Simulation summary

GGA-PBEsol gives Li4OBr2 in I4/mmm a cell volume per atom of 15 Å^3/atom. PET-OMat-S (machine-learned potential) predicts that YRuCu in Imma (+2% biaxial strain parallel to (001)) (remark: without LO-TO splitting) has a top zone-centre optical mode of 238 cm⁻¹. LDA predicts that Mn2GeSe4 in I-42m has a highest spin moment of any atom of 4.237 Bohr magnetons. MACE-MPA-0 (machine-learned potential) predicts that Al2S3 in Pbcn has a lowest optical-branch frequency at the BZ center (negative for an imaginary mode) of 107.1 cm⁻¹. WC gives Mg4ZnSSeTe3 in Cm a theoretical E_gap of 1.5 eV. PET-OMat-S (machine-learned potential) gives BiInS2 in R3m a polycrystalline shear modulus in the Voigt-Reuss-Hill approximation of 10.56 GPa, a polycrystalline Young's modulus (Hill) of 27.62 GPa, an elastic stiffness c11 of 51.39 GPa, an elastic stiffness c12 of 18.29 GPa, an elastic stiffness c13 of 14.07 GPa and an elastic stiffness c33 of 29.47 GPa. LDA gives ScCuPtSn in F-43m a cell volume per atom of 16 Å^3/atom. GGA-PBEsol predicts that MgBi2HfO6 in R3 (+1.5% shear, axes [11-20] and [0001]) has a lowest optical-branch frequency at the BZ center (negative for an imaginary mode) of 73.64 cm⁻¹.